First-principles data

According to r2SCAN, a Ga atom (bonded to 4 O; 3.32 Å from the defect) at interstitial H (charge -1; as H on metal; nearest metals Zn at 1.7 Å, In at 2.2 Å, In at 2.2 Å, Ga at 2.9 Å and In at 3.3 Å) in low-density a-InGaZnO₄ (ρ = 4.75 g/cm³) (remark: not checked against measurements; a learned potential made the glass; usually not the lowest form at this charge; includes a lasting rearrangement of the glass; without the cell's charged background, about 0.2 eV higher per unit of positive charge; with the core hole its sign may differ) has an initial-state Ga 1s core-level binding energy shift relative to the Ga average in the defect-free film of -0.50 eV and a change in the atom's initial-state Ga 1s binding energy on introducing the defect of -0.12 eV.
According to RPBE//rev-vdW-DF2, c-[C(C(C)(CH₂))CCC(CH₃)(O)CHCH]* + O* → c-[C(C(C)(CH))CCC(CH₃)(O)CHCH]* + OH* on Ru(101̄1) (remark: not checked against measurements) has a reaction energy at infinite separation of the adsorbed species of 0.78 eV.